| Compound | System | Functional | Remark | Si(CH3)2 kinetic energy perpendicular to the surface at 7.45 fs [eV] | Si(CH3)2 kinetic energy perpendicular to the surface at 15.94 fs [eV] | Si(CH3)2 kinetic energy perpendicular to the surface at 24.02 fs [eV] | Si(CH3)2 kinetic energy perpendicular to the surface at 35.1 fs [eV] | Si(CH3)2 kinetic energy perpendicular to the surface at 46.32 fs [eV] | Si(CH3)2 kinetic energy perpendicular to the surface at 57.96 fs [eV] |
|---|---|---|---|---|---|---|---|---|---|
| amorphous SiO2 with 4.1 Si-CH3 per nm² | recoil ejection of Si(CH3)2 from the surface, kick along the outward normal to the group Si(CH3)2 as a whole, which has 2 Si-O bonds to the surface and whose Si lies 2.64 Å below the highest atom, 1.45 nm² cell at 0 K, one trajectory after a recoil of 15.83 eV | r²SCAN molecular dynamics | a learned potential made the glass | 13.73 | 10.57 | 8.06 | 6.12 | 5.61 | 4.24 |